Calculated properties

Pt2Pd4Y2B in P4/mmm was studied in r2SCAN, where its bulk modulus equals 155 GPa.